Formula & Symmetry & Functional & Remark & Result \\
\hline
Pr6N3S4Br & Pnma & r2SCAN shifted to the HSE06 gap & 4f levels left out & calculated onset energy in excess of the band gap Eg 0.41 eV; energy at which direct absorption first reaches 10 per micrometre 3.46 eV; direct-transition absorption coefficient α(589 nm) 0.00 per μm; ideal solar cell efficiency for a 0.5 μm thick absorber with direct absorption only 10.1 % \\
CsRbNaBi & P63mc & r2SCAN+rVV10 shifted to the HSE06 gap & - & calculated onset energy in excess of the band gap Eg 0.27 eV; energy at which direct absorption first reaches 10 per micrometre 1.76 eV; direct-transition absorption coefficient α(589 nm) 30 per μm; ideal solar cell efficiency for a 0.5 μm thick absorber with direct absorption only 11.4 % \\
Rb2USnSe4 & P2/m & r2SCAN+rVV10 shifted to the HSE06 gap & - & calculated onset energy in excess of the band gap Eg 0.37 eV; energy at which direct absorption first reaches 10 per micrometre 2.31 eV; direct-transition absorption coefficient α(589 nm) 2.4 per μm; ideal solar cell efficiency for a 0.5 μm thick absorber with direct absorption only 19.4 % \\
Cr₃V(PO₄)₆ & P1 & r2SCAN+U shifted to the HSE06 gap & - & calculated onset energy in excess of the band gap Eg 0.02 eV; energy at which direct absorption first reaches 10 per micrometre 1.31 eV; direct-transition absorption coefficient α(589 nm) 25 per μm; ideal solar cell efficiency for a 0.5 μm thick absorber with direct absorption only 32.4 % \\
barium silver phosphide Ba₂AgP & R3m & r2SCAN+rVV10 shifted to the HSE06 gap & - & calculated onset energy in excess of the band gap Eg 0.28 eV; energy at which direct absorption first reaches 10 per micrometre 1.59 eV; direct-transition absorption coefficient α(589 nm) 19 per μm; ideal solar cell efficiency for a 0.5 μm thick absorber with direct absorption only 24.7 % \\
schuetteite (Hg₃O₂(SO₄)) & P3₁21 & r2SCAN+rVV10 shifted to the HSE06 gap & - & calculated onset energy in excess of the band gap Eg 0.52 eV; energy at which direct absorption first reaches 10 per micrometre 4.48 eV; direct-transition absorption coefficient α(589 nm) 0.00 per μm; ideal solar cell efficiency for a 0.5 μm thick absorber with direct absorption only 7.7 % \\
Hf₂Pt₂AlBi intermetallic & I4̄2d & r2SCAN shifted to the HSE06 gap & - & calculated onset energy in excess of the band gap Eg 0.48 eV; energy at which direct absorption first reaches 10 per micrometre 1.82 eV; direct-transition absorption coefficient α(589 nm) 17 per μm; ideal solar cell efficiency for a 0.5 μm thick absorber with direct absorption only 19.8 % \\
cesium lithium cerium selenide CsLiCeSe₃ & P2₁/m & r2SCAN+rVV10 shifted to the HSE06 gap & - & calculated onset energy in excess of the band gap Eg 0.24 eV; energy at which direct absorption first reaches 10 per micrometre 2.41 eV; direct-transition absorption coefficient α(589 nm) 2.7 per μm; ideal solar cell efficiency for a 0.5 μm thick absorber with direct absorption only 18.9 % \\
silver indium fluoride AgIn₂F₇ & R3̄m & r2SCAN shifted to the HSE06 gap & - & calculated onset energy in excess of the band gap Eg 1.02 eV; energy at which direct absorption first reaches 10 per micrometre 6.39 eV; direct-transition absorption coefficient α(589 nm) 0.00 per μm; ideal solar cell efficiency for a 0.5 μm thick absorber with direct absorption only 2.4 % \\
cesium rubidium vanadium selenide CsRb₂VSe₄ & I4̄2m & r2SCAN+rVV10 shifted to the HSE06 gap & - & calculated onset energy in excess of the band gap Eg 0.04 eV; energy at which direct absorption first reaches 10 per micrometre 2.52 eV; direct-transition absorption coefficient α(589 nm) 0.00 per μm; ideal solar cell efficiency for a 0.5 μm thick absorber with direct absorption only 19.2 % \\
LiSnSbS₄ & Imma & r2SCAN shifted to the HSE06 gap & - & calculated onset energy in excess of the band gap Eg 1.06 eV; energy at which direct absorption first reaches 10 per micrometre 1.90 eV; direct-transition absorption coefficient α(589 nm) 13 per μm; ideal solar cell efficiency for a 0.5 μm thick absorber with direct absorption only 5.7 % \\
rubidium copper scandium bromide RbCuScBr₆ & P1 & r2SCAN+rVV10 shifted to the HSE06 gap & - & calculated onset energy in excess of the band gap Eg 0.07 eV; energy at which direct absorption first reaches 10 per micrometre 2.11 eV; ideal solar cell efficiency for a 0.5 μm thick absorber with direct absorption only 18.8 % \\